Calculated properties

Task: estimate the DFT (PBE) result for CsNi2Sn6 (P4/mbm).
Answer: formation energy -0.17 eV/atom

Task: estimate the DFT-LDA result for zirconium silicon selenide (P4/nmm, tetragonal).
Answer: formation energy -1.20 eV/atom

Task: estimate the r2SCAN+rVV10 result for Cs2SiS3 (C2/m).
Answer: net magnetic moment 0.00 μB/atom

Q: What does r2SCAN meta-GGA give for ScMg3 (P6_3/mmc, hexagonal)?
A: The net magnetic moment is 0.00 μB/atom.

Q: What does r2SCAN+rVV10 give for BaPdSn3 (I4mm)?
A: The net magnetic moment is 0.00 μB/atom.

Q: What does r2SCAN meta-GGA give for LaZrTa5W3 (P4/nmm, tetragonal) (ISPIN = 1)?
A: The volume is 19.5 Å³/atom.

Task: estimate the DFT (PBEsol) result for interstitial H in LaThNi4 (P4/nmm).
Answer: binding energy of one added H atom 0.79 eV, volume that one added H atom takes up 7.9 Å³ and change of the cell's net moment with one H atom added 0.00 μB

Q: What does r2SCAN+rVV10 give for CdBrCl (Pnma, orthorhombic)?
A: The net magnetic moment is 0.00 μB/atom.